V3Si5As [No. 5] by r²SCAN+rVV10 → D_calc 5.33 g/cm^3, E_compound − E_competing phases 75 meV/atom, crystal binding energy relative to isolated atoms 5.08 eV atom⁻¹, density of states at the Fermi level 0.46 per eV per atom
BeAl2SnN4 [No. 26] by DFT (r2SCAN) → D_calc 4.61 g/cm^3, E_compound − E_competing phases 49 meV/atom, crystal binding energy relative to isolated atoms 5.20 eV atom⁻¹
Ac4Be3O9 [No. 4] by DFT (r2SCAN) → D_calc 7.93 g/cm^3, crystal binding energy relative to isolated atoms 6.53 eV atom⁻¹
EuUS2 [R-3m] by DFT (r2SCAN) → D_calc 8.05 g/cm^3, E_compound − E_competing phases 55 meV/atom, crystal binding energy relative to isolated atoms 5.44 eV atom⁻¹, density of states at the Fermi level 0.67 per eV per atom